DFT results

Q: What does PBE+D3(BJ) give for berndtite (tin(IV) sulfide) (P-3m1, #164) (-2.4% uniaxial strain along [1-100])?
A: The ΔE vs. the undeformed cell is 4.785 meV per atom and the σ_uniaxial (tensile > 0) is -2.845 GPa.